With r²SCAN+rVV10, we obtain for the band of the Si-O stretch of OH bonded to Ru and Si (one mode per cell) at the reacting site after the step O-Ru(C5H5)* + H2O → O-Ru(OH)* + CpH (earlier: RuCp2 binds at O-H and loses Cp as CpH) on Q³ α-cristobalite SiO₂(101) surface (4.9 SiOH nm⁻²) (1.6 nm² per periodic cell) (remark: the product may have lower forms) an average length of the bonds undergoing the stretching vibration of 1.668 Å and a Cartesian interatomic force constant along the bond of 20.8 eV/Å².
With r²SCAN+rVV10, we obtain for the band of the symmetric C-H stretch of CH2 bonded to O and Ru (one mode per cell) at the reacting site after the step OMe* → H2C=O* + H* (earlier: OMe is adsorbed alone) on uncovered (0001) face of ruthenium (1.0 nm² per periodic cell) (remark: the product may have lower forms) an average length of the bonds undergoing the stretching vibration of 1.097 Å and a Cartesian interatomic force constant along the bond of 28.8 eV/Å².
Calculations on the band of the Hf-O stretch of OH bonded to two Hf (mixed with the bend of OH bonded to two Hf; the higher in wavenumber of 2 such; one mode per cell) at the reacting site before the step O-HfCl3* + H2O → O-HfCl2(OH)* + HCl (earlier: HfCl4 binds at O-H and loses Cl as HCl) on hydroxylated monoclinic HfO₂(1̄11) with terminal and bridging OH densities of 2.3 and 2.3 nm⁻² respectively (1.3 nm² per periodic cell) with rev-vdW-DF2 yield an average length of the bonds undergoing the stretching vibration of 2.059 Å.
Calculations on the band of the antisymmetric La-F stretch of F bonded to three La (mixed with the antisymmetric La-F stretch of F bonded to four La; La-F stretch of F bonded to three La; 4 modes per cell) on fluorinated hexagonal La2O3(0001), with 15.0 F per nm² (1.2 nm² per periodic cell) with rev-vdW-DF2 (remark: one of several forms of this termination) yield an average length of the bonds undergoing the stretching vibration of 2.424 Å.
Calculations on the band of the O-H stretch of hydrogen-bonded OH bonded to two Al (3 modes per cell) at the reacting site after the step O-H* + SiCl4 → O-SiCl3* + HCl on hydroxyl-covered (0001) face of alpha-Al₂O₃ with 15.3 bridged OH groups/nm² (1.4 nm² per periodic cell) with r²SCAN+rVV10 (remark: the product may have lower forms) yield an average length of the bonds undergoing the stretching vibration of 0.959 Å, a Cartesian interatomic force constant along the bond of 49.2 eV/Å² and a hydrogen-bonded H···Cl separation of 2.25 Å.
With r²SCAN+rVV10, we obtain for the band of the Mo-O stretch of O bonded to Mo (one mode per cell) at the reacting site after the step O-H* + O-MoO2Cl* → (O)2MoO2* + HCl (earlier: MoO2Cl2 binds at O-H and loses Cl as HCl) on Si(100)-(2×1) with coadsorbed OH and H (one pair per dimer, all OH along one edge of the dimer row) (1.2 nm² per periodic cell) (remark: the product may have lower forms) an average length of the bonds undergoing the stretching vibration of 1.685 Å and a Cartesian interatomic force constant along the bond of 50.5 eV/Å².
With PBEsol, we obtain for the band of the O-H stretch of hydrogen-bonded OH bonded to Ga and In (one mode per cell) at the reacting site before the step O-H* + HfCl4 → O-HfCl3* + HCl on InGaZnO₄ (amorphous, surface OH: 6.9 nm⁻²) (1.2 nm² per periodic cell) (remark: one small patch, and a learned potential made the glass) an average length of the bonds undergoing the stretching vibration of 1.003 Å.
With r²SCAN+rVV10, we obtain for the band of the O-H stretch of hydrogen-bonded OH bonded to two Zr (3 modes per cell) at the reacting site before the step O-H* + MoO2Cl2 → O-MoO2Cl* + HCl on hydroxylated monoclinic ZrO2(001), with 7.5 bridging OH per nm² (1.1 nm² cell) an average length of the bonds undergoing the stretching vibration of 0.976 Å, a Cartesian interatomic force constant along the bond of 42.8 eV/Å² and a hydrogen-bonded H···O separation of 2.06 Å.
Calculations on the band of the symmetric C-H stretch of CH2 bonded to C and Ir (mixed with the antisymmetric C-H stretch of CH3 bonded to C; one mode per cell) at the reacting site after the step ZnEt2 → ZnEt* + Et* on bare Ir(111) (1.0 nm² cell) with rev-vdW-DF2 (remark: the product may have lower forms) yield an average length of the bonds undergoing the stretching vibration of 1.103 Å.
Calculations on the band of the N-H stretch of hydrogen-bonded NH2 bonded to Si (one mode per cell) at the reacting site after the step N-HfCl2(NH2)* + NH3 → N-HfCl(NH2)2* + HCl (earlier: HfCl4 binds at N-H and loses Cl as HCl, then NH3 replaces the grafted group's Cl with NH2, releasing HCl) on (0001) surface of β-Si₃N₄ bearing 6.0 NH₂ and 6.0 NH per square nanometer (1.5 nm² per periodic cell) with r²SCAN+rVV10 (remark: the product may have lower forms) yield an average length of the bonds undergoing the stretching vibration of 1.025 Å, a Cartesian interatomic force constant along the bond of 36.8 eV/Å² and a hydrogen-bonded H···N separation of 2.13 Å.
Calculations on the band of the antisymmetric N-C stretch of CH3 bonded to N (mixed with the rock of CH3 bonded to N; one mode per cell) at the reacting site before the step NMe2* → NMe* + CH3* (earlier: NMe2 is adsorbed alone) on uncovered (110) face of molybdenum (1.1 nm² per periodic cell) with r²SCAN+rVV10 yield an average length of the bonds undergoing the stretching vibration of 1.470 Å, a Cartesian interatomic force constant along the bond of 17.6 eV/Å² and a contribution of the assigned motion to the band of 61 %.
With PBEsol, we obtain for the band of the O-H stretch of OH bonded to three Y (2 modes per cell) at the reacting site before the step O-H* + MoO2Cl2 → O-MoO2Cl* + HCl on hydroxylated bixbyite Y2O3(111), with 3.1 bridging OH per nm² (1.9 nm² cell) an average length of the bonds undergoing the stretching vibration of 0.971 Å.
Calculations on the band of the Mo-F stretch of F bonded to Al and Mo (the 3rd highest in wavenumber of 3 such; one mode per cell) at the reacting site after the step MoF6 → MoF5* + F* on uncovered (111) face of aluminum (1.1 nm² per periodic cell) with rev-vdW-DF2 (remark: the product may have lower forms) yield an average length of the bonds undergoing the stretching vibration of 2.181 Å.
Calculations on the band of the Hf-N stretch of N bonded to two C and Hf (mixed with the rock of CH3 bonded to N; 2 modes per cell) at the reacting site after the step N-H* + Hf(NMe2)4 → N-Hf(NMe2)3* + HNMe2 on AlN(101̄0) fully covered with Al–NH₂ and N–H groups (one adsorbate per top-layer Al or N) (0.9 nm² per periodic cell) with PBEsol (remark: the product may have lower forms) yield an average length of the bonds undergoing the stretching vibration of 2.056 Å.
Calculations on the band of the Hf-Cl stretch of Cl bonded to Hf (the higher in wavenumber of 2 such; one mode per cell) at the reacting site after the step S-H* + HfCl4 → S-HfCl3* + HCl on Ge(100)-(2×1) with coadsorbed SH and H (one pair per dimer, all SH along one edge of the dimer row) (1.3 nm² per periodic cell) with rev-vdW-DF2 (remark: the product may have lower forms) yield an average length of the bonds undergoing the stretching vibration of 2.304 Å.